DFT results

| Formula | Symmetry | Theory | Result |
|---|---|---|---|
| Ta2Ru6C | Fm-3m, No. 225 | r²SCAN | permittivity at 633 nm (ε1) 22; permittivity at 633 nm (ε2) 21 |
| C8H11BO4 | P-1, No. 2 | HSE | calculated band gap 4.52 eV |
| Ca5(BO3)3F | Cm, No. 8 | r²SCAN | mean Bader basin volume (Ca) 11.9 Å³; mean Bader basin volume (B) 1.6 Å³; mean Bader basin volume (O) 16.1 Å³; mean Bader basin volume (F) 16.8 Å³ |
| Sc2Sn3Bi | I41/amd, No. 141 | r²SCAN | wavelength (dip in reflectance) 510 nm; reflectance (dip in reflectance) 54 % |
| CaCl2 | Pbcn | r2SCAN+rVV10 | nearest neighbours (Ca–Cl) 2.72 Å |
| Ba5PdAu4 | P4/mmm | r²SCAN | unscreened plasma energy of free electrons 4.51 eV; least unscreened plasma energy over polarisations 4.19 eV; lowest plasmon 8.83 eV; sunlight absorbed by an opaque piece 50 %; daylight through a 10 nm film 43 %; width of hyperbolic range 0.00 eV |
| SrCa2La | R-3m, No. 166 | r²SCAN | nearest neighbours (Ca–La) 3.93 Å; nearest neighbours (Sr–Sr) 3.95 Å |
| LiAgSn2Se4 | Fmm2 | r2SCAN+rVV10 | formation energy -0.52 eV per atom |